Simulation summary

When Si5C (I-4m2, #119) (+1.5% (001) biaxial strain) is calculated with MEAM (force field), the strain energy per atom is 4.237 meV per atom and the mean in-plane stress (negative in compression) is 2.676 GPa. When MgPb2HgTe4 (Pm, #6) (fixed MgCd2HgTe4 cell) is calculated with r2SCAN, the mean NN distance is 3.032 Å and the ⟨d⟩ from the Pb site to its 4 NNs is 3.216 Å. We ran PET-MAD-S 1.6 (machine-learned potential) on CsLiZrF6 (P312, #149) and found that its lowest ω_opt(Γ) (< 0 if imaginary) is 51.71 cm-1. When Ba2GeO4 (barium orthogermanate) (I4/mmm, #139) is calculated with r2SCAN+D3(BJ) (remark: without LO-TO splitting), the ω_max(Γ) is 540 cm-1.